Calculated properties

Formula  Space group  System  Functional  Average volume per atom [Å3/atom]
BaCaIr2Ge6  Amm2  at 9 GPa  SG4  18.4